DFT results

Within DFT-PBE, neutral V_Ru in RuPt2 (Immm, orthorhombic) (27-atom cell) is found to have a D(E) averaged from about 0.4 eV below to about 0.4 eV above EF of 1.337 states/eV per atom.

Within DFT-r2SCAN, Ge_Si in FeB-type TiSi (Pnma, orthorhombic) (25% Ge) is found to have a D(E) averaged from about 0.4 eV below to about 0.4 eV above EF of 0.387 states/eV per atom.

PtMoSe3Te (P3m1, trigonal) was studied in r²SCAN+rVV10, where its D(E) averaged from about 0.4 eV below to about 0.4 eV above EF equals 0.435 states/eV per atom.

Within DFT (LDA), Hf_Ti (12-fold site) in Ti3Rh5 (Pbam, orthorhombic) (16.7% Hf) is found to have a D(E) averaged from about 0.4 eV below to about 0.4 eV above EF of 0.534 states/eV per atom.